Calculated properties

With an independent-particle absorption spectrum (r²SCAN+D4, shifted to HSE06's gap), we obtain for aurous bromide (AuBr) (Cmcm) (gap: HSE06, wavelength: 589, thickness: 500) a Vd of 15.1.

Calculations on LiMnF4 (P1) (gap: HSE06, wavelength: 589, thickness: 500) with an independent-particle absorption spectrum (r²SCAN+U, shifted to HSE06's gap) yield a Vd of 35.8.

With an independent-particle absorption spectrum (r²SCAN+rVV10, shifted to HSE06's gap), we obtain for TeOF2 (P4_1) (gap: HSE06, wavelength: 589, thickness: 500) a Vd of 34.7.

With an independent-particle absorption spectrum (r²SCAN, shifted to HSE06's gap), we obtain for LiAg2IrF6 (lithium silver iridium fluoride) (R-3) (gap: HSE06, wavelength: 589, thickness: 500) a Vd of 39.7.

With an independent-particle absorption spectrum (r²SCAN, shifted to HSE06's gap), we obtain for goethite (iron(III) oxide-hydroxide) (gap: HSE06, wavelength: 589, thickness: 500) a Vd of 14.2.

With an independent-particle absorption spectrum (r²SCAN, shifted to HSE06's gap), we obtain for K2NaAlH6 (Fm-3m) (gap: HSE06, wavelength: 589, thickness: 500) a Vd of 26.9.

With an independent-particle absorption spectrum (r²SCAN, shifted to HSE06's gap), we obtain for Cs2NaMoF6 (Fm-3m) (gap: HSE06, wavelength: 589, thickness: 500) a Vd of 79.5.

Calculations on RbBF4 (I41/amd) (gap: HSE06, wavelength: 280, thickness: 500) with an independent-particle absorption spectrum (r²SCAN, shifted to HSE06's gap) yield a Vd of 145.2.

Calculations on LiH2PO4·H2O (P1) (gap: HSE06, wavelength: 589, thickness: 500) with an independent-particle absorption spectrum (r²SCAN+D4, shifted to HSE06's gap) yield a Vd of 88.9.

Calculations on nickel diphosphate (Ni2P2O7) (P-31m) (gap: HSE06, wavelength: 589, thickness: 500) with an independent-particle absorption spectrum (r²SCAN+U, shifted to HSE06's gap) yield a Vd of 55.4.

Calculations on Na2CaH4 (Cmmm) (gap: G0W0, wavelength: 589, thickness: 500) with an independent-particle absorption spectrum (r²SCAN, shifted to G0W0's gap) yield a Vd of 28.3.

With an independent-particle absorption spectrum (r²SCAN, shifted to HSE06's gap), we obtain for SrHgO2 (strontium mercury oxide) (C2/c) (gap: HSE06, wavelength: 589, thickness: 500) a Vd of 27.6.